Formula  Space group  System  Method  Contact hyperfine field at Fe [T]
orthorhombic FeB<sub>2</sub>  Pnma, No. 62  element: Fe  r2SCAN, contact part  0.00
tetragonal Li<sub>2</sub>FeInO<sub>4</sub>  I-4m2, No. 119  -  r2SCAN, contact part  29.1
monoclinic Rb<sub>3</sub>FeO<sub>3</sub>  C2/m, No. 12  -  r2SCAN, contact part  18.6